Calculated properties

Within HSE06, the (C_O + Ti_Hf) complex in hafnium oxide (HfO2) (Pca2_1) (charge +1, spin 1/2, on the O site with 3 Hf at a mean 2.10 Å, about C1 symmetry, nucleus: O with 2 Hf at 2.03 to 2.08 Å and 1 Ti at 2.17 Å, 2.78 Å from the atom with the most spin) (remark: this charge is never the stable one; the electron may be partly the host's own) is found to have a net p spin on the atom (in its PAW sphere) of 0.014 electrons.
The (Ga_Al + Y_Al) complex in aluminum nitride (AlN) (charge +1, spin 1/2, about C1 symmetry, nucleus: N with 2 Al at 1.91 to 1.95 Å, 1 Ga at 1.97 Å and 1 Y at 2.20 Å, with the most spin) was studied in HSE06, where its net p spin on the atom (in its PAW sphere) equals 0.461 electrons.
The (Y_Al + Y_Al) complex in sapphire (Al2O3) (charge +2, spin 1, about C1 symmetry, nucleus: O with 2 Al at 1.86 to 1.95 Å and 2 Y at 2.13 to 2.25 Å, 6.0 Å from the atom with the most spin) was studied in HSE06, where its net p spin on the atom (in its PAW sphere) equals 0.248 electrons.
Within HSE06, the (Al_Hf + Ga_Hf) complex in ordered Hf0.5Zr0.5O2 (Pc) (polar orthorhombic phase, Hf and Zr in alternate (001) planes, charge -1, spin 1/2, about C1 symmetry, nucleus: O with 1 Al at 2.04 Å, 1 Hf at 2.05 Å, 1 Zr at 2.18 Å and 1 O at 2.23 Å, 2.23 Å from the atom with the most spin) (remark: this charge is never the stable one) is found to have a net p spin on the atom (in its PAW sphere) of 0.211 electrons.
The (Sn_In + Zn_In) complex in bixbyite In2O3 (charge +1, spin 1/2, on the In site with 6 O at a mean 2.19 Å and the In site with 6 O at a mean 2.19 Å, about C1 symmetry, nucleus: O with 3 In at 2.17 to 2.27 Å, with the most spin) was studied in HSE06 (remark: a lower, rearranged state exists), where its net p spin on the atom (in its PAW sphere) equals 0.664 electrons.
Within HSE06, the (V_B + H_i) complex in BN (F-43m) (charge 0, spin 1, about C3v symmetry, nucleus: N with 4 B at 1.56 to 1.58 Å, 2.45 Å from the atom with the most spin, mean of 3 alike) is found to have a net p spin on the atom (in its PAW sphere) of 0.026 electrons.
Within HSE06, the (C_O + Y_Zr) complex in baddeleyite (ZrO2) (charge +2, spin 1/2, on the O site with 3 Zr at a mean 2.09 Å, about C1 symmetry, nucleus: O with 4 Zr at 2.13 to 2.32 Å, 2.59 Å from the atom with the most spin) is found to have a net p spin on the atom (in its PAW sphere) of 0.008 electrons.
Within HSE06, the (Fe_Ga + Li_Ga) complex in β-Ga2O3 (C2/m) (charge -2, spin 5/2, on the Ga site with 6 O at a mean 2.00 Å and the Ga site with 6 O at a mean 2.00 Å, about C1 symmetry, nucleus: O with 2 Ga at 1.82 to 1.84 Å and 1 Fe at 1.99 Å, 1.99 Å from the atom with the most spin) is found to have a net p spin on the atom (in its PAW sphere) of 0.068 electrons.